First-principles data

Within r²SCAN, Zn3Pt2Ir (Cmmm, No. 65) is found to have a nearest neighbours (Ir–Zn) of 2.60 Å and a nearest neighbours (Pt–Zn) of 2.60 Å.
Within r2SCAN+rVV10, Sn3CaCs4Cl12 (Im-3m, No. 229) is found to have a nearest neighbours (Ca–Cl) of 2.70 Å, a nearest neighbours (Sn–Cl) of 2.75 Å and a nearest neighbours (Cs–Cl) of 3.88 Å.
NpCd2CaO6 (R3, No. 146) was studied in r2SCAN+U, where its nearest neighbours (Np–O) equals 2.07 Å, its nearest neighbours (Cd–O) equals 2.22 Å and its nearest neighbours (Ca–O) equals 2.29 Å.
Within r²SCAN, Sn2FeLa6 (P-62m, No. 189) is found to have a nearest neighbours (La–Fe) of 3.00 Å and a nearest neighbours (La–Sn) of 3.36 Å.
Within r2SCAN+rVV10, Cd4MnTe5 (I-4) is found to have a nearest neighbours (Mn–Te) of 2.72 Å and a nearest neighbours (Cd–Te) of 2.82 Å.
CdCsAsBr6 (P312, No. 149) was studied in r2SCAN+rVV10, where its nearest neighbours (As–Br) equals 2.66 Å, its nearest neighbours (Cd–Br) equals 2.76 Å and its nearest neighbours (Cs–Br) equals 3.56 Å.
Hf4GeSi (P4/mcc, No. 124) was studied in r²SCAN, where its nearest neighbours (Ge–Ge) equals 2.61 Å, its nearest neighbours (Si–Si) equals 2.61 Å and its nearest neighbours (Hf–Si) equals 2.79 Å.
Within r²SCAN, NbBa2N3 (Cmce, No. 64) is found to have a nearest neighbours (Nb–N) of 1.91 Å and a nearest neighbours (Ba–N) of 2.78 Å.
Within r²SCAN, Ti2CoRhBi2 (Pm) is found to have a nearest neighbours (Ti–Co) of 2.55 Å, a nearest neighbours (Co–Bi) of 2.59 Å and a nearest neighbours (Ti–Rh) of 2.64 Å.
CuAgCsCl4 (P21/m, No. 11) was studied in r2SCAN+rVV10, where its nearest neighbours (Cu–Cl) equals 2.20 Å, its nearest neighbours (Ag–Cl) equals 2.51 Å and its nearest neighbours (Cs–Cl) equals 3.30 Å.
ZrNp3Na3S8 (R-3m, No. 166) was studied in r²SCAN, where its nearest neighbours (Zr–S) equals 2.60 Å, its nearest neighbours (Np–S) equals 2.79 Å and its nearest neighbours (Na–S) equals 2.92 Å.
Within r2SCAN+U+rVV10, Fe2PbI8 (C2/m, No. 12) is found to have a nearest neighbours (Fe–I) of 2.51 Å and a nearest neighbours (Pb–I) of 3.21 Å.